Si, Ru interstitial (Ruᵢ), charge 0, spin 1, about Td symmetry, nucleus: Si with 4 Si at 2.35 to 2.36 Å, 4.52 Å from the atom with the most spin, mean of 12 alike by DD-PBE0 on HSE06 geometries -> Voronoi spin population of the atom 0.015 electrons